DFT results

RPBE gives C diffusion along the Σ11 symmetric tilt grain boundary of fcc Ag with boundary plane (113) and tilt axis [1-10] (remark: the same calculation in r2SCAN missed its lab check) a migration activation energy Em of the C interstitial along [1-10] of 0.60 eV and a migration activation energy Em of the C interstitial along [33-2] of 0.78 eV.